First-principles data

According to r2SCAN, monoclinic cobalt palladium nickel silicide (CoPdNi$_2$Si$_4$) (#6) has a shortest distance from Si to its first shell of neighbours of 2.230 Å and a longest distance from Si to its first shell of neighbours of 2.760 Å. At the r2SCAN level, monoclinic ordered NiGe$_{0.5}$Si$_{0.5}$ (#11) shows a shortest distance from Si to its first shell of neighbours of 2.263 Å and a longest distance from Si to its first shell of neighbours of 2.395 Å. At the HSE06 level, monoclinic Bi$_2$Si$_2$O$_7$ (#12) shows a shortest distance from Si to its first shell of neighbours of 1.624 Å and a longest distance from Si to its first shell of neighbours of 1.646 Å. According to r2SCAN, monoclinic HfTi$_3$Si$_2$Ge$_2$ (#6) has a shortest distance from Si to its first shell of neighbours of 2.404 Å and a longest distance from Si to its first shell of neighbours of 2.782 Å.